Simulation summary

1. tetragonal AlNi₄Y₂Si₃ in P4̄m2, (001) plane strained biaxially by +1.6%: DFT-r2SCAN volume 15 Å³/atom
2. monoclinic Ni₃Fe₇ in C2/m: EAM (force field) volume 12 Å³/atom
3. orthorhombic ordered SrSn₀.₇₅Si₀.₂₅ in Pmm2, [001] axis strained uniaxially by +3%: MACE-MPA-0 (machine-learned potential) volume 34 Å³/atom
4. cubic PdMnFe₂ in Fm3̄m, at 5 GPa: SevenNet-l3i5 (machine-learned potential) volume 12 Å³/atom
5. URhP2 in P4/nmm: DFT-r2SCAN volume 16 Å³/atom
6. Ba3ZnSe4 in R-3c: WC volume 31 Å³/atom
7. CBrN in R3m: PET-MAD-S 1.6+D3(BJ) (machine-learned potential) volume 22 Å³/atom
8. hexagonal Pd₂YSb in P6₃/mmc: DFT-PBEsol volume 20 Å³/atom
9. Ni5Sn in Cmmm: DFT-PBEsol volume 12 Å³/atom
10. tetragonal ZnRu₃Si₂ in P4/mmm: DFT-r2SCAN volume 13 Å³/atom
11. PtCo2Cu2Al5 in C2/m: MACE-MPA-0 (machine-learned potential) volume 14 Å³/atom
12. monoclinic LuAlLa₂O₆ in Pm: DFT-PBEsol volume 16 Å³/atom